DFT results

At the SevenNet-l3i5 (machine-learned potential) level, Co4Cu (I4/m) shows a volume of 11.0 Å³ per atom.